DFT results

With DFT-PBEsol, we obtain for InGeSb (Cm) a mean distance from the Sb site to its 13 nearest neighbours of 3.290 Å.